DFT results

| Compound | Space group | System | Functional | Remark | Work function φ [eV] |
|---|---|---|---|---|---|
| monoclinic V₁₀Mo(100) surface | C2/m, #12 | 10.6 Å thick film | r2SCAN+D3(BJ)-ATM | - | 3.64 |
| Zr3As2 | Pnma | (001) surface, 10.1 Å film | r2SCAN | - | 3.93 |
| trigonal BaLaPd₂P₂(112̄0) surface | P3̄m1, #164 | 6.3 Å thick film | PBEsol | - | 3.46 |
| tetragonal SrZnSb₂(100) surface | I4/mmm, #139 | 8.7 Å thick film | PBEsol | doubtful | 3.81 |
| ε-Ti₂N(110) surface | P4₂/mnm, #136 | 3.5 Å thick film | r2SCAN | - | 3.72 |
| orthorhombic MnAl(100) surface | Pmma, #51 | 8.5 Å thick film | PBEsol+SOC | - | 4.70 |
| hexagonal Y₂Pt₃Cu(101̄0) surface | P6₃/mmc, #194 | 14.1 Å thick film | HISS | - | 3.39 |
| orthorhombic LaRhSn₂(100) surface | Cmcm, #63 | 9.0 Å thick film | r2SCAN | - | 3.76 |